DFT results

PtNiCo₂B₂ [Fmm2]
functional: PET-OMat-S (machine-learned potential)
mixing enthalpy with respect to Fmmm CoNiB and Fmmm CoPtB: -20.93 meV/atom

Al₂In₄Se₃S₃ [Cm]
functional: PBE+D3
reciprocal of the direction-averaged inverse hole effective mass: 0.987 mₑ

BaHfO2 [R3m]
functional: PBE
remark: doubtful
average DOS within approximately ±0.2 eV of the Fermi level: 0.235 states/eV per atom

In₂SeS [Pmn2₁]
functional: MACE-MPA-0+D3(BJ) (machine-learned potential)
K_0: 41 GPa

GaIn₄P₂Sb₃ [Cm], neutral P-site vacancy (next to 4 In), 30-atom cell, from the pure elements
functional: PET-MAD-S 1.6 (machine-learned potential)
formation energy: 2.54 eV

HfC [P6₃mc]
functional: PBE
calculated widest gap in the density of states around E_F: 0.789 eV
calculated HOMO-LUMO gap: 0.789 eV

HfTiO4 [Pc], neutral O vacancy (site 1 of 4), 24-atom cell
functional: HSE06
calculated widest gap in the density of states around E_F: 2.890 eV
calculated HOMO-LUMO gap: 1.601 eV
experiment: HfTiO4 (orthorhombic, Pbcn): optical gap = 3.42 eV (film, annealed, indirect allowed transition, XPS Hf:Ti 0.38:0.62, optical absorption)

ZnGaInO₄ [R3m], (112̄0) surface, 6.6 Å film
functional: LDA
conduction band minimum below the vacuum level: 4.93 eV

Cd6Zn4S6TeSe3 [P1]
functional: HSEsol
calculated E_g: 1.93 eV

open-framework Si (Si24) [Cmcm], (001) surface, 6.4 Å film, hydrogen-capped
functional: PBE+D2
conduction band minimum below the vacuum level: 3.74 eV

ferroelectric LiTaO3 [R3c], Ti substituting for Ta, 1 in 8
functional: r2SCAN
calculated widest gap in the density of states around E_F: 3.902 eV
calculated HOMO-LUMO gap: 0.000 eV
experiment: undoped LiTaO3 (R3c): band gap = 4.7 eV

Nb₃Ti₇Si₆ [P6̄2m]
functional: LDA (VWN)
average DOS within approximately ±0.4 eV of the Fermi level: 0.872 states/eV per atom

Sc₄Sb₃AsSe₈Te₄ [R3m]
functional: r²SCAN+D3(BJ)
reciprocal of the direction-averaged inverse hole effective mass: 0.265 mₑ
mixing enthalpy with respect to R3m ScSbSe₂Te and R3m ScAsSe₂Te: -1.480 meV/atom

Ge2SeTe [P21/m], sheet, 2 layers
functional: HSE06@PBE
conduction band minimum below the vacuum level: 3.66 eV

η-Zn₂Mg [P6₃/mmc], (101̄0) surface, 4.5 Å film
functional: r2SCAN
average DOS within approximately ±0.2 eV of the Fermi level: 0.278 states/eV per atom

Ti₃ZrSi₈ [Amm2], Al incorporated on the Si sublattice (next to 2 Si, 4 Ti and 2 Zr), 1 in 24
functional: r2SCAN
average DOS within approximately ±0.4 eV of the Fermi level: 0.257 states/eV per atom

LaB₆ [Pm3̄m], Zr incorporated on the La sublattice, 1 in 4
functional: r2SCAN
lattice constant a: 4.140 angstrom
change in cell volume per atom: -0.938 %

Nb₂AsP [Cm], (010) surface, 5.1 Å film
functional: PBE
surface energy: 2.41 J/m2

Bi₂ScSbTe₆ [Cm]
functional: PBE+D3(BJ)
lattice constant a: 20.25 angstrom
lattice constant b: 4.259 angstrom
unit-cell edge length c: 7.455 angstrom
ρ_calc: 7.023 g/cm³
average distance from each atom to its closest neighbor: 2.966 angstrom
conventional-cell β: 96.67 degrees

Mo₅CrSi₂ [P4̄m2]
functional: LDA
average DOS within approximately ±0.4 eV of the Fermi level: 0.552 states/eV per atom

MoWSe₄ [C2/m], 2D sheet, 2 layers
functional: r²SCAN+D3(BJ)
cleavage energy: 0.47 J/m2

beta-HgS [F-43m], (110) surface, 8.4 Å film
functional: PBEsol
average distance from each atom to its closest neighbor: 2.480 angstrom
z_max − z_min of the slab's atomic positions: 6.614 angstrom
closest atom–atom distance: 2.477 angstrom

NbRu3 [P4/mmm], under -1.6% of biaxial strain in the (001) plane
functional: PBEsol
lattice constant a: 3.788 angstrom
unit-cell edge length c: 3.922 angstrom

wurtzite InN, (112̄0) surface, 7.1 Å film
functional: PBE
ionization potential: 5.32 eV